Simulation summary

- amorphous In-Ga-Zn-O (In:Ga:Zn = 1:2:1), O vacancy holding one H (charge 0; as H on metal; the missing O was bonded to 1 In, 2 Ga and 1 Zn; nearest metals Ga at 1.7 Å, In at 1.8 Å, Ga at 2.1 Å, Zn at 2.6 Å and Zn at 3.6 Å): HSE (remark: not checked against measurements; a learned potential made the glass) energy relative to the mean of the two neighbouring charge states (positive if this form is never stable) 0.62 eV
- amorphous InGaZnO4 (cooled at 3 K/ps), O vacancy holding one H (charge 0; as H on metal; the missing O was bonded to 2 In, 1 Ga and 1 Zn; nearest metals In at 1.6 Å, Ga at 2.3 Å, Zn at 2.3 Å, In at 2.4 Å and Ga at 3.4 Å): HSE (remark: not checked against measurements; a learned potential made the glass; it may ionize in a larger cell) energy relative to the mean of the two neighbouring charge states (positive if this form is never stable) 0.86 eV
- non-crystalline In-Zn oxide of metal composition In:Zn = 1:2, O vacancy holding one H (charge 0; as H on metal; the missing O was bonded to 1 In and 3 Zn; nearest metals In at 1.9 Å, Zn at 1.9 Å, In at 2.4 Å, In at 2.6 Å and Zn at 3.2 Å): HSE (remark: not checked against measurements; a learned potential made the glass; it may ionize in a larger cell) energy relative to the mean of the two neighbouring charge states (positive if this form is never stable) 1.15 eV
- amorphous In-Ga-Zn-O (In:Ga:Zn = 2:1:2), O vacancy holding one H (charge 0; as H on metal; the missing O was bonded to 2 In and 2 Zn; nearest metals Zn at 1.9 Å, In at 2.1 Å, In at 2.3 Å, Zn at 2.4 Å and Ga at 2.7 Å): HSE (remark: not checked against measurements; a learned potential made the glass; it may ionize in a larger cell) energy relative to the mean of the two neighbouring charge states (positive if this form is never stable) 1.85 eV
- amorphous In-Ga-Zn-O (In:Ga:Zn = 1:3:2), O vacancy (charge +1; the missing O was bonded to 2 In and 2 Zn; nearest metals In at 2.0 Å, Zn at 2.1 Å, Zn at 2.3 Å, In at 2.8 Å and Zn at 3.2 Å): HSE (remark: not checked against measurements; a learned potential made the glass) energy relative to the mean of the two neighbouring charge states (positive if this form is never stable) 0.41 eV
- amorphous In-Ga-Zn-O (In:Ga:Zn = 1:1:2), O vacancy (charge +1; the missing O was bonded to 1 In, 1 Ga and 2 Zn; nearest metals Zn at 1.7 Å, Zn at 2.0 Å, In at 2.3 Å, Ga at 2.9 Å and Ga at 3.7 Å): HSE (remark: not checked against measurements; a learned potential made the glass) energy relative to the mean of the two neighbouring charge states (positive if this form is never stable) 0.57 eV